| compound | case | functional | remark | BE(Zr 3d5/2) relative to E$_{vac}$ of the surface prior to adsorption (single-line experimental calibration) [eV] |
|---|---|---|---|---|
| (-111)-oriented monoclinic ZrO$_{2}$ after surface hydroxylation (4.5 × 10¹⁴ OH/cm² in bridging sites) | surface Zr atom (bonded to 6 O, and to C of the adsorbate; 1.6 Å below the adsorbate-free surface's top heavy atom) beside intact adsorbed CO, at a coverage of 0.75/nm² | r2SCAN ΔSCF on r2SCAN+rVV10 geometries | its lab check passed, but had no case like this; its calibration, in a metal, may not carry over; less sure for a transition metal in a compound | 185.88 |